Calculated properties

| Crystal | Space group | System | Theory | Remark | Axial ⁹¹Zr hyperfine coupling b (A∥ = a + 2b) [MHz] |
|---|---|---|---|---|---|
| monoclinic ZrO2 | P2_1/c, monoclinic | lanthanum replacing zirconium, charge +2, spin 3/2, about C1 symmetry, nucleus: Zr with 7 O at 2.03 to 2.33 Å, 9.43 Å from the atom with the most spin | HSE | a lower, rearranged state exists; the isotropic part lacks core polarization | -1.41 |
| HfZrO4 | Pc | Sr on Hf's site next to Ta on Hf's site, polar orthorhombic phase, Hf and Zr in alternate (001) planes, charge 0, spin 1/2, about C1 symmetry, nucleus: Zr with 7 O at 2.03 to 2.29 Å, 4.01 Å from the atom with the most spin | r2SCAN on HSE06 geometries | this charge is never the stable one; the isotropic part lacks core polarization; in a test radical the isotropic part was over 25% off the all-electron value | -5.49 |